Calculated properties

DyBi2O4Cl (P4/mmm); r²SCAN; strongest infrared line wavenumber: 277 cm^-1; infrared intensity I_IR of the strongest IR-active phonon: 4155 km/mol; total intensity of the IR-active modes: 6778 km/mol; highest polar longitudinal optical phonon frequency: 551 cm^-1
Cu2As2O7 (C2/c); r²SCAN and HSE06; strongest infrared line wavenumber: 756 cm^-1; infrared intensity I_IR of the strongest IR-active phonon: 1238 km/mol; total intensity of the IR-active modes: 6574 km/mol; highest polar longitudinal optical phonon frequency: 981 cm^-1